Simulation summary

CuInW2Se8 in C2/c by PBEsol -> V/N 22 A^3/atom